Simulation summary

PBE+D3(BJ) run on (0 1 0)-oriented Cu1 Sn4 surface in #68, film 6.0 angstroms in thickness finished: electron work function = 3.76 eV
HSE06@PBE run on Cd1 Hg1 S2 in #160 finished: calculated smallest direct gap = 1.085 eV
PBE+D3(BJ) run on Cl1 Nb2 S5 Se2 Sn2 in #156, middle dopant–dopant configuration (remark: doubtful) finished: energy of the pair relative to the two isolated defects = 0.554 eV
PET-OMat-S (machine-learned potential) run on Co4 Ni3 Si4 V1 in #6, neutral Si antisite on the Ni site (Si_Ni) (site 3 of 3), 24-atom supercell, elemental reference states finished: defect formation energy = 0.33 eV
PBEsol run on Co2ZrSi2 in I4/mmm, (100) surface, 9.3 Å film finished: average nearest-neighbor distance = 2.335 angstrom, geometric slab thickness excluding atomic radii = 7.724 angstrom, shortest interatomic distance = 2.190 angstrom
LDA run on zinc-blende TiC in F-43m, neutral C vacancy, 32-atom cell finished: mean outward relaxation of the nearest neighbours around the defect = -0.025 angstrom, greatest distance moved by any host atom = 0.043 angstrom
PBE0@PBE run on (1 0 0)-oriented β-Ga₂O₃ surface, film 11.9 angstroms in thickness finished: calculated smallest direct gap = 4.712 eV; vs experimental value: bulk Ga2O3 (β, C2/m): smallest direct gap 4.9 eV (ARPES)
PBE run on Mg1 O2 Zn1 in #31, neutral Zn vacancy (VZn), +0.8% equibiaxial strain in (001) ∥ {0001}_hex, supercell size: 32 atoms, pure elemental reservoirs finished: defect formation energy = 5.69 eV